{"formula": "SiO2-capped Si0.5Ge0.5(001) pseudomorphically strained to silicon", "case": "O vacancy (charge 0; 2.7 Å into the amorphous SiO2 from the interface; nearest its centre are Si at 1.2 Å, Si at 1.5 Å and O at 2.1 Å) in a stack", "xc": "PBEsol on HSE06 geometries", "remark": "atoms' shifts narrowly missed their lab check; one small model of the interface; the alloy is an ordered stand-in", "Si 2p ΔBE due to the defect (initial state, single atom, r = 1.2 Å from the defect centre) [eV]": -0.13, "Si 2p ΔBE due to the defect (initial state, single atom, r = 1.5 Å from the defect centre) [eV]": -0.18, "O 1s ΔBE due to the defect (initial state, single atom, r = 2.1 Å from the defect centre) [eV]": 0.05, "initial-state contribution to the defect-induced O 1s binding-energy shift ΔE_B of an individual atom 2.4 Å from the defect center (algebraically lower of 2 distinct shifts at that distance) [eV]": 0.04, "defect-induced O 1s core-level binding energy shift (initial-state approximation, single atom at 2.4 Å from the defect centre, higher-valued of 2 groups there) [eV]": 0.10, "initial-state contribution to the defect-induced O 1s binding-energy shift ΔE_B of an individual atom 2.5 Å from the defect center (algebraically lower of 2 distinct shifts at that distance) [eV]": -0.05}
{"formula": "SiO2 on Si(001) under 1.5% biaxial compression", "case": "Si dangling bond (backed by three O) (charge 0; spin moment 1 μB; 3.3 Å into the amorphous SiO2 from the interface; nearest its centre are Si at 0.0 Å, O at 1.6 Å and O at 1.6 Å) in a stack", "xc": "PBEsol on HSE06 geometries", "remark": "atoms' shifts narrowly missed their lab check; one small model of the interface", "Si 2p ΔBE due to the defect (initial state, single atom, r = 0.0 Å from the defect centre) [eV]": 0.25, "initial-state contribution to the defect-induced O 1s binding-energy shift ΔE_B of an individual atom 1.6 Å from the defect center (algebraically lower of 2 distinct shifts at that distance) [eV]": 0.08, "mean initial-state O 1s core-level shift (CLS) in binding energy due to the defect for 2 atoms at 1.6 Å from its centre (higher in value of 2 inequivalent sets there) [eV]": 0.15, "defect-induced Si 2p XPS binding energy shift in the initial-state approximation, averaged over 2 atoms located 3.0 Å from the center of the defect [eV]": 0.03, "Si 2p ΔBE due to the defect (initial state, single atom, r = 3.1 Å from the defect centre) [eV]": 0.02, "O 1s ΔBE due to the defect (initial state, single atom, r = 3.2 Å from the defect centre) [eV]": 0.08}
{"formula": "SiO2-capped Si0.75Ge0.25(001) pseudomorphically strained to silicon", "case": "Si vacancy (charge -1; spin moment 1 μB; 8.9 Å into the Si0.75Ge0.25 from the interface; nearest its centre are Si at 1.5 Å, Si at 2.0 Å and Si at 2.1 Å) in a stack", "xc": "PBEsol on HSE06 geometries", "remark": "atoms' shifts narrowly missed their lab check; one small model of the interface; the alloy is an ordered stand-in", "Si 2p ΔBE due to the defect (initial state, single atom, r = 1.5 Å from the defect centre) [eV]": 0.62, "Si 2p ΔBE due to the defect (initial state, single atom, r = 2.0 Å from the defect centre) [eV]": -0.23, "Si 2p ΔBE due to the defect (initial state, single atom, r = 2.1 Å from the defect centre) [eV]": -0.25, "Ge 2p ΔBE due to the defect (initial state, single atom, r = 2.3 Å from the defect centre) [eV]": -0.33, "Si 2p ΔBE due to the defect (initial state, single atom, r = 3.5 Å from the defect centre) [eV]": -0.18, "initial-state contribution to the defect-induced Ge 2p binding-energy shift ΔE_B of an individual atom 3.6 Å from the defect center (algebraically lower of 2 distinct shifts at that distance) [eV]": -0.38}
{"formula": "SiO2 layer on the 4H-SiC(1-100) surface", "case": "Si dangling bond (backed by three C) (charge +1; 0.6 Å into the 4H-SiC from the interface; nearest its centre are Si at 0.0 Å, C at 1.8 Å and C at 1.8 Å) in a stack", "xc": "PBEsol on HSE06 geometries", "remark": "atoms' shifts narrowly missed their lab check; one small model of the interface", "Si 2p ΔBE due to the defect (initial state, single atom, r = 0.0 Å from the defect centre) [eV]": 1.77, "defect-induced C 1s XPS binding energy shift in the initial-state approximation, averaged over 3 atoms located 1.8 Å from the center of the defect [eV]": 1.06, "defect-induced Si 2p XPS binding energy shift in the initial-state approximation, averaged over 2 atoms located 2.8 Å from the center of the defect [eV]": 0.74, "Si 2p ΔBE due to the defect (initial state, single atom, r = 2.9 Å from the defect centre) [eV]": 0.61, "Si 2p ΔBE due to the defect (initial state, single atom, r = 3.0 Å from the defect centre) [eV]": 0.69, "defect-induced Si 2p XPS binding energy shift in the initial-state approximation, averaged over 4 atoms located 3.1 Å from the center of the defect [eV]": 0.58}